Simulation summary

Q³ α-cristobalite SiO₂(101) surface (4.9 SiOH nm⁻²), band of the Si-O stretch of OH bonded to Hf and Si (one mode per cell) at the reacting site after the step O-H* + HfBr4 → O-HfBr3* + HBr, 1.6 nm² per periodic cell by rev-vdW-DF2 (remark: such values missed their lab check in r2SCAN+rVV10; the product may have lower forms; less sure, as it couples to atoms that were held) → harmonic wavenumber 795 cm-1